DFT results

* monoclinic HfO₂(1̄11) hydroxylated to 2.3 bridged and 2.3 terminal OH groups/nm², surface Hf atom (bonded to 6 O, and to Cl of the adsorbate; 1.6 Å below the adsorbate-free surface's top heavy atom; one of 3 alike) beside reacted Si2Cl6 (split into Cl5Si2 (on Hf and O) and Cl (on Hf)), coverage = 0.76/nm2: PBEsol ΔSCF on r2SCAN+rVV10 geometries (remark: its lab check passed, but had no case like this; other products may be lower; less sure for a transition metal in a compound) core-level Hf 4f7/2 binding-energy shift (relative to the substrate's own line) 0.16 eV
* α-cristobalite SiO2(101) with 4.9 single silanols per nm², Hf atom (in H2HfI2N; bonded to N and 2 I, and to 2 O of the surface) of the adsorbed product of the step O-HfI3* + NH3 → O-HfI2(NH2)* + HI (earlier: HfI4 binds at O-H and loses I as HI), coverage 0.61 per nm²: PBEsol ΔSCF on r2SCAN+rVV10 geometries (remark: not checked against measurements; the product may have lower forms; less sure for a transition metal in a compound) core-level Hf 4f7/2 binding-energy shift (relative to Hf bonded to 4 I in gaseous HfI4) -0.61 eV